Crystal & Symmetry & System & Functional & Remark & Density of states within about 0.2 eV of the Fermi level [states/eV per atom] \\
\hline
ordered Ta$_{0.5}$Nb$_{0.5}$W$_3$ & P4/mmm, no. 123 & +2% biaxial strain in the (001) plane & LDA & doubtful: the k-mesh, or the interpolation on it, may be too coarse & 0.381 \\